When a neutral W vacancy (VW) in double perovskite WNiCa2O6 (W-rich) is calculated with r²SCAN+U, the energy of formation is 14.17 eV. In experiments on Ni3B (Pnma), the density is 8.2 g/cm³ (orthorhombic, theoretical density). We ran DFT-r2SCAN on Ni3B (Pnma) and found that its volumetric mass density is 8.48 g/cc, its E_hull (compound itself excluded from the hull) is -13 meV atom⁻¹, its cohesion energy is 5.28 eV/atom and its density of states at the Fermi energy is 0.65 per eV per atom. When CdPuO4 (Cmmm) is calculated with DFT-r2SCAN, the formation energy is -2.22 eV/atom. When a Cl interstitial defect (Cl_i) in monoclinic ordered Bi2Se0.5S2.5 (C2/m) is calculated with the study of a defect (r²SCAN+rVV10, against HSE06's band edges), the defect formation energy (DFE) with E_F at the center of the band gap, under defect-favoring growth conditions is 0.17 eV and the interstitial formation energy at mid-gap (elemental reference) is -1.19 eV. We ran DFT-r2SCAN on orthorhombic TaAcO4 (Cmc21) and found that its formation energy is -3.54 eV/atom. When the (230) surface of Cu2ZnTiSe4 (Pmn21) is calculated with DFT-r2SCAN, the surface energy σ is 0.34 J m-2. When tetragonal ordered InSb0.5As0.5 (P-4m2) is calculated with r²SCAN+rVV10, the elongation of the crystal's equilibrium form is 1, the degree of flatness of the equilibrium particle shape is 1, the proportion of the equilibrium particle surface occupied by the dominant facet type is 64 %, the weighted surface energy of the Wulff shape is 0.597 J m-2, the E_form (5 nm NP) is -0.106 eV/atom and the sphericity of the Wulff shape is 0.92. We ran DFT-r2SCAN on Ba4H6O (P42/nmc) and found that its mean atomic volume is 22.6 Å3/atom.